Calculated properties

formula  symmetry  theory  bulk modulus [GPa]
Mg3Rh4Bi  #166  r2SCAN meta-GGA  138
Rh2IrS6  #12  r2SCAN meta-GGA  122
Ca3V2Si3O12  #2  r2SCAN+U  156
Mg2TaNbN4  #10  r2SCAN meta-GGA  230